With r2SCAN on HSE06 geometries, we obtain for F on O's site next to N on O's site in bixbyite In2O3 (Ia-3) (charge +1, spin 1/2, about C1 symmetry, nucleus: O with 4 In at 2.11 to 2.26 Å, 2.91 Å from the atom with the most spin) a quadrupole coupling eQVzz/h of ¹⁷O of -2.25 MHz and a net spin on the atom (in its Voronoi cell) of 0.041 electrons. Calculations on the boron–arsenic complex (B_{Si}–As_{Si}) in quartz (silicon(IV) oxide) (P3221) (charge +1, spin 1/2, about C1 symmetry, nucleus: O with 1 B at 1.49 Å and 1 Si at 1.70 Å, with the most spin) with r2SCAN on HSE06 geometries (remark: HSE06, which gave the structure, may spread the hole too far) yield a quadrupole coupling eQVzz/h of ¹⁷O of 8.03 MHz and a net spin on the atom (in its Voronoi cell) of 0.502 electrons.